First-principles data

With PBEsol on r2SCAN+rVV10 geometries, we obtain for a wurtzite-phase Al₀.₆₇Sc₀.₃₃N (0001) layer between two grounded Ti-terminated TiN (111) contacts (8 cation planes thick, ordered alloy with zigzag chains of the rarer cation, rock-salt TiN strained to fit the film, single domain, with 1/3 F added for each outermost cation at its top interface, polarized away from the top interface) (remark: the same calculation in HSE06 missed its lab check; the electrode is strained by up to 5.6%; an interface reacted; a band edge is near the Fermi level in r2SCAN+rVV10, so carriers may spill into the film) an electron barrier (interface that the polarization points away from) of 0.09 eV, an electron barrier (interface that the polarization points toward) of 1.52 eV, a hole barrier (interface that the polarization points away from) of 2.72 eV and a hole barrier (interface that the polarization points toward) of 1.29 eV. Calculations on a shorted capacitor of polar (Pca21) HfO2 (111) between Ru(0001) electrodes (6 cation planes thick, hcp Ru strained to fit the film, abrupt single-domain model, polarization counted from cubic fluorite, with 1/2 F added for each outermost cation at its top interface, polarized away from the top interface) with RPBE on r2SCAN+rVV10 geometries (remark: the same calculation in HSE06 missed its lab check) yield an electron barrier (interface that the polarization points away from) of 2.42 eV, an electron barrier (interface that the polarization points toward) of 2.19 eV, a hole barrier (interface that the polarization points away from) of 2.11 eV and a hole barrier (interface that the polarization points toward) of 2.35 eV. With PBEsol with a finer k-mesh on r2SCAN+rVV10 geometries, we obtain for a zero-bias MIM junction of FE Hf₀.₅Zr₀.₅O₂(001) (Pca2_1) with W(110) on both sides (8 cation planes thick, ordered alloy, bcc W strained to fit the film, abrupt single-domain model, polarization counted from cubic fluorite, with Zr in place of all the outermost cations at its top interface, polarized toward the top interface) (remark: the same calculation in HSE06 missed its lab check) an electron barrier (interface that the polarization points away from) of 1.33 eV, an electron barrier (interface that the polarization points toward) of 1.83 eV, a hole barrier (interface that the polarization points away from) of 2.72 eV and a hole barrier (interface that the polarization points toward) of 2.22 eV. Calculations on a shorted capacitor of wurtzite Zn0.67Mg0.33O (0001) between Ti(0001) electrodes (8 cation planes thick, ordered alloy with zigzag chains of the rarer cation, hcp Ti strained to fit the film, single domain) with LDA on r2SCAN+rVV10 geometries (remark: the same calculation in HSE06 missed its lab check; an electrode reconstructed; an interface reacted; a band edge is near the Fermi level in r2SCAN+rVV10, so carriers may spill into the film) yield an electron barrier (interface that the polarization points away from) of -0.62 eV, an electron barrier (interface that the polarization points toward) of -0.40 eV, a hole barrier (interface that the polarization points away from) of 2.27 eV and a hole barrier (interface that the polarization points toward) of 2.06 eV. Calculations on a wurtzite-phase AlN (0001) layer between two grounded Ti-terminated TiN (111) contacts (8 cation planes thick, rock-salt TiN strained to fit the film, abrupt single-domain model, with 2/3 N added for each outermost cation at its top interface, polarized away from the top interface) with LDA on r2SCAN+rVV10 geometries (remark: the same calculation in HSE06 missed its lab check; an electrode reconstructed) yield an electron barrier (interface that the polarization points away from) of 2.80 eV, an electron barrier (interface that the polarization points toward) of 2.21 eV, a hole barrier (interface that the polarization points away from) of 1.51 eV and a hole barrier (interface that the polarization points toward) of 2.10 eV. With LDA on r2SCAN+rVV10 geometries, we obtain for a shorted capacitor of polar (Pca21) ZrO2 (001) between Ti-ended TiN(111) electrodes (8 cation planes thick, rock-salt TiN strained to fit the film, abrupt single-domain model, polarization counted from cubic fluorite, with 1/2 O removed and 1/2 N added for each outermost cation at its top interface, polarized toward the top interface) (remark: the same calculation in HSE06 missed its lab check; a band edge is near the Fermi level in r2SCAN+rVV10, so carriers may spill into the film; electrons in the film probably pin an interface's barrier) an electron barrier (interface that the polarization points away from) of 0.70 eV, an electron barrier (interface that the polarization points toward) of 0.20 eV, a hole barrier (interface that the polarization points away from) of 3.13 eV and a hole barrier (interface that the polarization points toward) of 3.63 eV. Calculations on a zero-bias MIM junction of FE HfO₂(001) (Pca2_1) with W(110) on both sides (8 cation planes thick, bcc W strained to fit the film, abrupt single-domain model, polarization counted from cubic fluorite, with 1/2 H added for each outermost cation at its top interface, polarized toward the top interface) with HSE06 band edges on the r2SCAN+rVV10 line-up (remark: this method missed its lab check) yield an electron barrier (interface that the polarization points away from) of 2.29 eV, an electron barrier (interface that the polarization points toward) of 2.62 eV, a hole barrier (interface that the polarization points away from) of 3.86 eV and a hole barrier (interface that the polarization points toward) of 3.53 eV. With TASK on r2SCAN+rVV10 geometries, we obtain for a zero-bias MIM junction of FE Hf₀.₅Zr₀.₅O₂(111) (Pca2_1) with Ru(0001) on both sides (6 cation planes thick, ordered alloy, hcp Ru strained to fit the film, abrupt single-domain model, polarization relative to cubic fluorite, Ta replacing the metal in the top electrode's first plane, P pointing toward the top interface) (remark: the same calculation in HSE06 missed its lab check; the film became distorted at an interface) an electron barrier (interface that the polarization points away from) of 2.11 eV, an electron barrier (interface that the polarization points toward) of 1.50 eV, a hole barrier (interface that the polarization points away from) of 3.21 eV and a hole barrier (interface that the polarization points toward) of 3.82 eV. With r2SCAN+rVV10, we obtain for ferroelectric t-PbZr₀.₅Ti₀.₅O₃(001) (P4mm) between (001)-oriented aluminum plates with no voltage across them (16 cation planes thick, ending in (Zr,Ti)O2 below and PbO above, ordered alloy, fcc Al strained to fit the film, abrupt single-domain model, polarized away from the top interface) (remark: the same calculation in HSE06 missed its lab check) an electron barrier (interface that the polarization points away from) of 1.23 eV, an electron barrier (interface that the polarization points toward) of 0.67 eV, a hole barrier (interface that the polarization points away from) of 1.58 eV and a hole barrier (interface that the polarization points toward) of 2.14 eV. Calculations on a shorted capacitor of tetragonal (P4mm) BaTiO3 (001) between Pt(001) electrodes (17 cation planes thick, ending in TiO2, fcc Pt strained to fit the film, abrupt single-domain model, with Sn in place of all the outermost cations at its top interface, polarized toward the top interface) with r2SCAN+rVV10 (remark: the same calculation in HSE06 missed its lab check) yield an electron barrier (interface that the polarization points away from) of 0.50 eV, an electron barrier (interface that the polarization points toward) of 1.64 eV, a hole barrier (interface that the polarization points away from) of 1.75 eV and a hole barrier (interface that the polarization points toward) of 0.61 eV.